Simulation summary

1T-NbTe2 in P-3m1, under uniaxial strain of -1% in the [1-100] direction by r²SCAN+D3(BJ) → lowest optical phonon at the zone centre (negative if imaginary) 112.3 cm⁻¹
orthorhombic Ba4BiAsO8 in Cmmm, under uniaxial strain of -0.75% in the [100] direction by GGA-PBEsol (remark: without LO-TO splitting) → highest zone-center phonon frequency 658 cm⁻¹